At the r2SCAN+rVV10 level, Bi1 In2 (I4/mmm) shows an imaginary part of the dielectric constant due to interband transitions at 0.5 eV of 67, an imaginary part of the dielectric constant due to interband transitions at 0.75 eV of 66, an imaginary part of the dielectric constant due to interband transitions at 1 eV of 55, an imaginary part of the dielectric constant due to interband transitions at 1.25 eV of 44, an imaginary part of the dielectric constant due to interband transitions at 1.5 eV of 28 and an imaginary part of the dielectric constant due to interband transitions at 2 eV of 22. At the r2SCAN+rVV10 level, Au2 Bi3 (C2/c) shows an electronic DOS at the Fermi energy of 0.43 per eV per atom. According to r2SCAN+U, Ni2 O6 Sb1 Sc1 (R3) has a shear modulus G of 92.0 GPa, a Young's modulus of 238 GPa, a Poisson's coefficient ν of 0.29, a theoretical density of 5.81 g cm⁻³, an incompressibility K of 191 GPa and an elastic anisotropy (universal index) of 0.06. At the r2SCAN level, As1 Ta1 Te1 (Immm) shows a formation energy per atom of -0.38 eV per atom. At the r2SCAN+U level, Br6 Np1 Sn1 Tl1 (P-31c) shows a calculated electronic band gap of 2.72 eV. According to r2SCAN, YScPt4In2 (P-6m2) has an absorption cross section per unit volume of a small sphere in water from 400 to 700 nm of 18 μm²/μm³ and an absorption cross section per unit volume of a small sphere in water from 700 to 1350 nm of 6.8 μm²/μm³. At the r2SCAN level, Cu1 Ir1 Zn2 (P4/mmm) shows an intraband plasma frequency of 5.40 eV, an RMS Fermi velocity of 7.67 ×10⁵ m/s, a product of resistivity and mean free path of 13.7 ×10⁻¹⁶ Ω m², a smallest intraband plasma frequency of 4.88 eV, a maximum plasma frequency of 6.32 eV and a resistivity × MFP along the best axis of 10.0 ×10⁻¹⁶ Ω m². At the r2SCAN shifted to the HSE06 gap level, Ba4 O8 Sb1 Tl1 (Cmmm) shows a real part of the refractive index for E ∥ a at 589 nm of 2.00, a refractive index along the b axis at 589 nm of 2.10 and a refractive index at 589 nm for light polarized along c of 2.00. According to r2SCAN, Eu6 O12 Po1 (R-3) has an ab-plane hole mass of 13 m_0 and a m$_{h}$* along c of 2.2 m_0. According to r2SCAN+rVV10, Te (C2/m) has a reflectivity at 450 nm of 92 %, a reflectivity at 550 nm of 92 %, a reflectivity at 633 nm of 92 % and a reflectivity at 650 nm of 92 %. At the r2SCAN+rVV10 level, Ba6 N1 P2 (P2$_{1}$/c) shows an electron effective mass m$_{e}$* along the b direction of 0.99 m_0, an electron effective mass m$_{e}$* at 10° from the (001) normal of 1.1 m_0 and an electron effective mass m$_{e}$* at 10° from a of 2.4 m_0. At the r2SCAN+rVV10 level, C$_{13}$H$_{15}$NO$_{2}$ (P-1) shows a ΔE(VB1–VB2) of 0.05 eV. At the r2SCAN level, Er1 In1 Zn1 (P6$_{3}$/mmc) shows an unscreened Drude ħω_p of 4.30 eV, a smallest eigenvalue of the unscreened plasma frequency tensor of 3.56 eV, a ħω of the lowest plasmon of 13.01 eV, a negative of the ratio of the real to the imaginary part of the permittivity at 633 nm of 0.20, a solar energy absorption of an opaque layer of 44 % and a luminous transmittance of a 10 nm thick film of 37 %. According to r2SCAN+rVV10, C28H24N6NiO4S4 (P-1) has a ΔE(VB1–VB2) of 0.82 eV. At the r2SCAN level, H1 Na3 O1 (P2$_{1}$/m) shows an energy above the convex hull of 69 meV/atom, a cohesive energy (E$_{coh}$) of 2.54 eV per atom and a theoretical density of 2.01 g cm⁻³. At the r2SCAN+U level, RaLuFe4O7 (P1) shows a formation energy per atom of -2.21 eV per atom. According to GW (G₀W₀@r2SCAN), BaAg2GeS4 (I-42m) has a quasi-particle pole strength at the valence band top of 0.77 and a quasiparticle weight at the conduction band minimum of 0.80. According to r2SCAN, BaCaCu2Zn2 (P-3m1) has an imaginary part of the dielectric constant due to interband transitions at 0.5 eV of 62, an imaginary part of the dielectric constant due to interband transitions at 0.75 eV of 34, an imaginary part of the dielectric constant due to interband transitions at 1 eV of 29, an imaginary part of the dielectric constant due to interband transitions at 1.25 eV of 29, an imaginary part of the dielectric constant due to interband transitions at 1.5 eV of 21 and an imaginary part of the dielectric constant due to interband transitions at 2 eV of 12. According to r2SCAN + SOC, Ba1 Ge1 O6 Te1 (P312) has an electronic band gap at the r2SCAN+SOC level of 3.92 eV. According to r2SCAN, SrCa5Zn4 (P4/mmm) has an imaginary part of the dielectric constant due to interband transitions at 3 eV of 4.4 and an imaginary part of the dielectric constant due to interband transitions at 5 eV of 3.1. According to r2SCAN, Ba1 Ga3 Ru1 (Pm-3m) has an absorption cross section per unit volume of a small sphere in water from 400 to 700 nm of 9.6 μm²/μm³ and an absorption cross section per unit volume of a small sphere in water from 700 to 1350 nm of 3.9 μm²/μm³. According to r2SCAN+rVV10, As2 Ba1 Sb2 Sr1 (Pm) has a partial DOS of Ba 5d states at E$_{F}$ per eV and Ba atom of 0.20, a partial DOS of Sr 4d states at E$_{F}$ per eV and Sr atom of 0.17, a partial DOS of Sb 5s states at E$_{F}$ per eV and Sb atom of 0.027, a partial DOS of Sb 5p states at E$_{F}$ per eV and Sb atom of 0.32, a partial DOS of As 4s states at E$_{F}$ per eV and As atom of 0.024 and a partial DOS of As 4p states at E$_{F}$ per eV and As atom of 0.27. According to r2SCAN, NbPdPt (Cmcm) has an imaginary part of the dielectric constant due to interband transitions at 0.5 eV of 53, an imaginary part of the dielectric constant due to interband transitions at 0.75 eV of 35, an imaginary part of the dielectric constant due to interband transitions at 1 eV of 33, an imaginary part of the dielectric constant due to interband transitions at 1.25 eV of 31, an imaginary part of the dielectric constant due to interband transitions at 1.5 eV of 25 and an imaginary part of the dielectric constant due to interband transitions at 2 eV of 21. According to r2SCAN, Ca1 Mg2 Y3 (P4/mmm) has an Y 4d PDOS per atom integrated over occupied states of 2.4 and a barycentre of the filled part of the Y 4d band referenced to the Fermi energy of -0.90 eV.